DFT results

Q: What does revPBE+U give for CrO4Ti(010) (space group Cmmm) (13.0 Å thick layer)?
A: The workfunction is 6.4 eV.

Q: What does DFT (PBE) give for ordered W0.75Mo0.25(0001) (space group R-3m) (4.6 Å thick layer) (remark: doubtful)?
A: The workfunction is 4.0 eV.

Task: estimate the DFT (PBEsol) result for Ge2Zr(010) (space group Cmcm) (7.4 Å thick layer).
Answer: workfunction 4.1 eV

Q: What does PBE+D3(BJ) give for a 2D slab of NbTe4W (space group Pmn21) (1 monolayer)?
A: The workfunction is 4.7 eV.

Q: What does r2SCAN meta-GGA give for B2PSb(11-20) (space group P3m1) (5.2 Å thick layer)?
A: The workfunction is 5.5 eV.

Q: What does r2SCAN+rVV10 give for B31 NiSi(001) (8.5 Å thick layer)?
A: The workfunction is 4.7 eV.
In experiments on NiSi (Pnma), the work function is 4.84 eV (approximate value).

Q: What does DFT (PBEsol) give for the (010) surface of PbSi3CGe3 (space group Cm) (3.8 Å film)?
A: The workfunction is 4.9 eV.

Task: estimate the DFT (PBEsol) result for the (100) surface of rutile MoO2 (space group P42/mnm) (6.9 Å film).
Answer: workfunction 4.5 eV
Measurements on MoO2 (P21/c) find a work function of 5.9 eV (photoemission spectroscopy).